DFT results

1. S interstitial at the asymmetric 70° (10 -6 -4 1)/(8 -6 -2 -9) grain boundary in hcp Ru, site ranked 55 of 76 from the most stable by a learned potential, 0.99 solute atoms per nm²: r2SCAN + Landauer transport (remark: this method missed its lab check on pure metals' clean boundaries) increase in resistance-area product over the clean boundary 0.125 fΩ m², RA product 0.884 fΩ m², 1 − T̄ for electrons incident from the (10 -6 -4 1) grain (T̄ = mean transmission probability) 55.6 %, 1 − T̄ for electrons incident from the (8 -6 -2 -9) grain (T̄ = mean transmission probability) 60.9 %, conductance per area from the Landauer formula 0.6587 ×10¹⁵ S/m²
2. Mn at the Σ27 (115)[1-10] symmetric tilt grain boundary in fcc Cu, substituting for Cu, 3.01 solute atoms per nm²: LDA + Landauer transport (remark: the same calculation in r2SCAN missed its lab check on pure metals' clean boundaries; may depend on the cell's size; what a magnetic solute adds depends strongly on the functional; may not be converged; the boundary changed form in its last relaxation) increase in resistance-area product over the clean boundary 0.108 fΩ m², RA product 0.227 fΩ m², average electron reflection coefficient 20.4 %, conductance per area from the Landauer formula 0.9015 ×10¹⁵ S/m²
3. Cl substituting for Ni at the Σ3 (112)[1-10] symmetric tilt grain boundary in CsCl-type NiAl, 4.98 solute atoms per nm²: PBEsol + Landauer transport (remark: the same calculation in r2SCAN missed its lab check on pure metals' clean boundaries) increase in resistance-area product over the clean boundary 0.941 fΩ m², RA product 1.22 fΩ m², average electron reflection coefficient 56.1 %, conductance per area from the Landauer formula 0.4600 ×10¹⁵ S/m²
4. S at the Σ7 (321)[-111] symmetric tilt grain boundary in bcc Mo, interstitial, 2.69 solute atoms per nm²: r2SCAN + Landauer transport (remark: this method missed its lab check on pure metals' clean boundaries; may not be converged) increase in resistance-area product over the clean boundary 0.261 fΩ m², RA product 1.03 fΩ m², average electron reflection coefficient 55.0 %, conductance per area from the Landauer formula 0.5354 ×10¹⁵ S/m²